According to HSE06, a neutral vacancy on the ytterbium sublattice (V_Yb) in Mg1 Sn1 Yb1 [P31m, no. 157] (cell size N_atoms = 27) has a theoretical E_gap (HOMO-LUMO) of 0.000 eV.
According to r2SCAN, a neutral vacancy on the aluminum sublattice (V_Al) (site 3 of 4) in ordered Sc0.5Al0.5N [Pm, no. 6] (cell size N_atoms = 32) (remark: doubtful: the cell, or its vacuum, may be too small for this result) has a mean outward displacement of first-shell atoms from the defect site of 0.560 Å and a largest displacement of a host atom of 1.017 Å.
According to PBEsol+DMFT, the (101) facet of Al1 Mn1 [P4/mmm, no. 123] (6.4 Å thick) has a maximum PM-phase persistent d-shell moment of 2.870 Bohr magnetons and a maximum instantaneous local moment of a d shell of 3.182 Bohr magnetons.
According to r2SCAN, the (001) facet of Co2 Ni8 Zn1 [C2/m, no. 12] (10.6 Å thick) has a mean nearest-neighbour (NN) spacing of 2.404 Å, a slab thickness between the outermost nuclei of 10.01 Å and a min. internuclear distance of 2.345 Å.
At the rVV10 level, InAlTe3 [Cmc21] shows a G_VRH of 8.47 GPa, a Young's modulus (Voigt–Reuss–Hill average) of 23.11 GPa, a highest zone-center phonon frequency of the computed cell of 319.0 1/cm and a Poisson's ratio from the Hill-averaged bulk and shear moduli of 0.364.
At the HSE06 level, a magnesium-on-molybdenum substitution (Mg_Mo) in B1 Mo1 [C2/c, no. 15] (substituted fraction x = 1/14) shows a density of electronic states g(E) within roughly 0.4 eV on either side of the Fermi level of 0.322 states/eV per atom.
According to PBEsol, a gallium-on-zinc substitution (Ga_Zn) in Au2 Mg3 Sc2 Zn1 [P-4m2, no. 115] (substituted fraction x = 1/4) has a density of electronic states g(E) within roughly 0.4 eV on either side of the Fermi level of 0.468 states/eV per atom.
According to MACE-MPA-0 (machine-learned potential), Sc4IrCoNi2 [R-3m] has an atomic volume of 16 Å³/atom.
At the revTPSS level, Ni3Si4 [C2/m] shows a density of electronic states g(E) within roughly 0.4 eV on either side of the Fermi level of 0.322 states/eV per atom.
At the PBEsol level, the (11-20) facet of B4 Ta1 V1 [P6/mmm, no. 191] (4.6 Å thick) shows a work function of 5.3 eV.
At the HSE06 level, the (11-20) surface of BeZn2SeTe2 [P3m1] (4.1 Å film) shows an E_vac − E_CBM of 2.6 eV.
At the PBEsol level, Li2 Na2 Pb1 Sb2 [R-3m, no. 166] (remark: without LO-TO splitting) shows a highest Γ-point phonon frequency of 284 1/cm.
According to LAK, C4 Nb1 Ta1 Ti2 [R-3m, no. 166] has a density of electronic states g(E) within roughly 0.4 eV on either side of the Fermi level of 0.279 states/eV per atom.
At the PET-MAD-S 1.6+D3(BJ) (machine-learned potential) level, Ge1 S1 Se7 Sn3 [Cm, no. 8] (remark: without LO-TO splitting) shows a highest Γ-point phonon frequency of 308 1/cm.
At the PBEsol level, a silver-on-copper substitution (Ag_Cu) (site 1 of 3) in Au3 Cu5 [Cmmm, no. 65] (substituted fraction x = 1/20) shows a density of electronic states g(E) within roughly 0.4 eV on either side of the Fermi level of 0.283 states/eV per atom.
According to PBEsol, Na5HCl4 [R-3m] has a θ_D from the mean sound velocity of 310.0 K.
According to WC, Sn4 Ti6 Zr1 [R-3m, no. 166] has a density of electronic states g(E) within roughly 0.4 eV on either side of the Fermi level of 1.066 states/eV per atom.
According to HSE06, Hf1 Ni1 P1 [Pnma, no. 62] has a density of electronic states g(E) within roughly 0.4 eV on either side of the Fermi level of 0.342 states/eV per atom.
According to r2SCAN, a neutral vacancy on the cobalt sublattice (V_Co) (site 7 of 7) in Co7 Ge2 Pd1 Si2 [Pm, no. 6] (24-atom host supercell, chemical potentials taken from the elemental phases) has an E_form of 1.3 eV.
According to HSE06, the (11-20) facet of Bi1 Mg2 N1 [R-3m, no. 166] (4.9 Å thick) (remark: doubtful) has a density of electronic states g(E) within roughly 0.2 eV on either side of the Fermi level of 0.134 states/eV per atom.
At the HSE06 level, a two-dimensional (2D) nanosheet of Ge1 S4 Se4 Sn3 shows a theoretical widest band gap in the vicinity of the Fermi level of 1.233 eV and a theoretical E_gap (HOMO-LUMO) of 1.233 eV.
According to HSE06, B substituting for O (next to 1 Ru) in Ba3Ru2BiO9 [P-3m1] (1 in 18) (remark: doubtful: the cells may differ in a second way, such as a distortion that only some of them made, so their differences needn't come from the stated change) has an energy of substitution of 4.3 eV.
According to HSE06, the (100) facet of Pb4 Se2 Sn1 Te3 [I4mm, no. 107] (8.9 Å thick) has a mean nearest-neighbour (NN) spacing of 2.931 Å, a slab thickness between the outermost nuclei of 8.179 Å and a min. internuclear distance of 2.739 Å.
At the vdW-DF level, the (110) facet of Hf1 N2 Nb1 [Pbcm, no. 57] (8.0 Å thick) shows a density of electronic states g(E) within roughly 0.2 eV on either side of the Fermi level of 0.500 states/eV per atom.
According to r2SCAN, a slab cut parallel to the (11-20) plane of Au4 Mg1 Y1 Zn2 (thickness ~9 Å, Ag replacing the outermost Au atoms) has a theoretical band-gap energy of 0.0 eV.
At the HSE06 level, ordered Rb0.5Li0.5Cl [Cmcm, no. 63] shows a ΔE_f of -2.0 eV/atom.
At the LDA level, the (101) facet of Nb1 Rh1 [P4/mmm, no. 123] (6.8 Å thick) shows a density of electronic states g(E) within roughly 0.2 eV on either side of the Fermi level of 1.198 states/eV per atom.
At the r2SCAN level, a neutral vacancy on the yttrium sublattice (V_Y) (site 1 of 5) in ordered Y3In0.75Al0.25 [P4/mmm, no. 123] (cell size N_atoms = 32) shows a density of electronic states g(E) within roughly 0.4 eV on either side of the Fermi level of 1.150 states/eV per atom.
According to PBEsol, Al1 Co1 Ga2 Ir2 Ti3 [Amm2, no. 38] has a ΔE_f of -0.8 eV/atom.
According to PBEsol, Fr2 H6 Pd1 [Fm-3m, no. 225] has a ΔE_f of -0.2 eV/atom.
According to MACE-MPA-0 (machine-learned potential), the (001) facet of Ba1 In2 Ir1 [Cmcm, no. 63] (12.1 Å thick) has a surface energy of 0.7 J/m2.
At the PBEsol level, the (010) facet of Au2 Ca7 Pd2 [Imm2, no. 44] (22.9 Å thick) shows a surface energy of 0.8 J/m2.